compound & system & theory & remark & absolute height of the 1st of 2 peaks in the oxygen K-edge absorption spectrum [Mb] & O K-edge absorption cross section at the 2nd of 2 peaks [Mb] \\
\hline
amorphous multicomponent oxide with In, Ga and Zn cations in a mole ratio of 1:3:2 & O atom (neighbours Ga at 1.87 Å (which has 4 O), Zn at 1.95 Å (5 O), Zn at 2.12 Å (4 O), Zn at 2.15 Å (4 O)), melt-quench model no. 6, without defects, 1 eV smearing, energy calibration from the experimental ZnO peak position & r2SCAN with a full core hole & not checked against measurements; a learned potential made the glass & 1.49 & 0.50 \\
amorphous multicomponent oxide with In, Ga and Zn cations in a mole ratio of 2:3:1 & O atom (of a hydroxyl; neighbours Ga at 1.89 Å (which has 5 O), In at 2.10 Å (6 O), Zn at 2.27 Å (5 O); H at 0.990 Å; 0.99 Å from the defect) at interstitial H (charge +1; as a hydroxyl; nearest metals Ga at 2.4 Å, Ga at 2.5 Å, Ga at 2.6 Å, In at 2.8 Å and Zn at 2.8 Å), broadened by 1 eV, energy scale aligned to the experimental peak of ZnO & r2SCAN with a full core hole & not checked against measurements; a learned potential made the glass & 0.87 & 1.31 \\